DFT results

Within rev-vdW-DF2, ordered Hf0.5Ti0.5S1.5Se0.5 (Pm) (+1.5% equibiaxial strain in (100), other strain components zero) is found to have an E_strained − E_unstrained of 4.149 meV atom⁻¹ and a ⟨σ_∥⟩ (tension positive) of 2.278 GPa.
SrPbGe2O6 (Fm-3m) (+1.5% uniaxial strain along [111]) was studied in GGA-PBEsol, where its E_strained − E_unstrained equals 2.517 meV atom⁻¹ and its uniaxial stress (+ tensile, − compressive) equals 4.979 GPa.
Within MACE-MPA-0 (machine-learned potential), CsNiRhCl6 (P-31m) (+4.5% shear deformation between [11-20] and [1-100]) is found to have an E_strained − E_unstrained of 2.372 meV atom⁻¹ and a stress in shear of 0.545 GPa.
Within r²SCAN, corundum-type Mg4Ta2O9 (biaxially strained by -0.75% in the (0001) plane) is found to have an E_strained − E_unstrained of 1.578 meV atom⁻¹ and a ⟨σ_∥⟩ (tension positive) of -2.862 GPa.
Within PET-OMAD-S (machine-learned potential), In2AlP2As (P3m1) (+1.6% biaxial strain in the (0001) plane) is found to have an E_strained − E_unstrained of 5.095 meV atom⁻¹ and a ⟨σ_∥⟩ (tension positive) of 2.038 GPa.
NaZnSb (P4/nmm) (biaxially strained by +3% in the (001) plane) was studied in MACE-MPA-0 (machine-learned potential), where its E_strained − E_unstrained equals 7.358 meV atom⁻¹ and its ⟨σ_∥⟩ (tension positive) equals 1.484 GPa.
Within r2SCAN+rVV10, Ti3Al (P63/mmc) (+5.4% shear deformation between [1-100] and [0001]) is found to have an E_strained − E_unstrained of 10.29 meV atom⁻¹ and a stress in shear of 3.697 GPa.
C (R-3m) (uniaxial strain ∥ [0001]: -1%) was studied in vdW-DF3-opt1, where its E_strained − E_unstrained equals 0.283 meV atom⁻¹ and its uniaxial stress (+ tensile, − compressive) equals -0.440 GPa.
Within PET-OMAD-S (machine-learned potential), LiIn5S4Se4 (P-42m) (uniaxial strain ∥ [110]: +2%) is found to have an E_strained − E_unstrained of 1.773 meV atom⁻¹ and a uniaxial stress (+ tensile, − compressive) of 1.076 GPa.
Fe7Ni (Cmmm) (+3.6% biaxial strain in the (001) plane) was studied in GGA-PBEsol (remark: doubtful), where its E_strained − E_unstrained equals 28.03 meV atom⁻¹.
CdZn5Se4Te2 (P31m) (biaxially strained by +1.6% in the (0001) plane) was studied in Stillinger-Weber (force field), where its E_strained − E_unstrained equals 5.344 meV atom⁻¹ and its ⟨σ_∥⟩ (tension positive) equals 2.051 GPa.
Within PET-MAD-S 1.6+D3(BJ) (machine-learned potential), 36H-SiC (+2.25% shear deformation between [0001] and [11-20]) is found to have an E_strained − E_unstrained of 2.346 meV atom⁻¹ and a stress in shear of 3.322 GPa.
Within r2SCAN+D3(BJ), Te3As4 (R-3m) (biaxially strained by -1.2% in the (0001) plane) is found to have an E_strained − E_unstrained of 2.300 meV atom⁻¹ and a ⟨σ_∥⟩ (tension positive) of -1.160 GPa.
Within LDA, beta-cristobalite SiO2 (I-42d) (biaxially strained by +1.2% in the (100) plane) is found to have an E_strained − E_unstrained of 1.248 meV atom⁻¹ and a ⟨σ_∥⟩ (tension positive) of 1.252 GPa.
Within MACE-MPA-0 (machine-learned potential), Sc2Te3 (Fddd) (+1.5% biaxial strain in the (100) plane, other dimensions held) is found to have an E_strained − E_unstrained of 3.240 meV atom⁻¹ and a ⟨σ_∥⟩ (tension positive) of 1.090 GPa.
Within MACE-MPA-0 (machine-learned potential), stannite-type CuMn2InSe4 (I-42m) (+1% strain along the [110] axis, no transverse cell relaxation) is found to have an E_strained − E_unstrained of 0.546 meV atom⁻¹ and a uniaxial stress (+ tensile, − compressive) of 0.679 GPa.
Within PET-OMat-S (machine-learned potential), K3SeO4F (I4/mcm) (+2.25% shear strain between [100] and [001]) is found to have an E_strained − E_unstrained of 0.542 meV atom⁻¹ and a stress in shear of 0.426 GPa.
Within PET-OMat-S (machine-learned potential), orthorhombic MgSiN2 (+1.6% strain along the [001] axis, no transverse cell relaxation) is found to have an E_strained − E_unstrained of 2.691 meV atom⁻¹ and a uniaxial stress (+ tensile, − compressive) of 5.003 GPa.
Within r²SCAN, Zr8Co2N (C2/m) (+2.4% strain along the [010] axis, no transverse cell relaxation) is found to have an E_strained − E_unstrained of 6.952 meV atom⁻¹ and a uniaxial stress (+ tensile, − compressive) of 4.913 GPa.
Within GGA-PBEsol, LaAgW2O8 (I-4) (uniaxial strain ∥ [110]: +1%) is found to have an E_strained − E_unstrained of 0.216 meV atom⁻¹ and a uniaxial stress (+ tensile, − compressive) of 0.637 GPa.
Ba4Sr3MgGe4 (Pm) (+2.25% biaxial strain in the (001) plane, other dimensions held) was studied in GGA-PBEsol (remark: doubtful: two programs disagree under PBEsol), where its E_strained − E_unstrained equals 6.449 meV atom⁻¹.
Within GFN1-xTB (tight binding), ordered In0.8Al0.2N (Cm) (biaxially strained by -0.5% in the (001) plane) is found to have an E_strained − E_unstrained of 0.302 meV atom⁻¹ and a ⟨σ_∥⟩ (tension positive) of -0.601 GPa.
Within MACE-MPA-0 (machine-learned potential), Y2Mo2O7 (Fd-3m) (biaxially strained by +1% in the (001) plane) is found to have an E_strained − E_unstrained of 2.346 meV atom⁻¹ and a ⟨σ_∥⟩ (tension positive) of 2.890 GPa.
Within r2SCAN+rVV10+SOC, Li4UO5 (I4/m) (+2.25% biaxial strain in the (001) plane, other dimensions held) is found to have an E_strained − E_unstrained of 5.715 meV atom⁻¹ and a ⟨σ_∥⟩ (tension positive) of 3.839 GPa.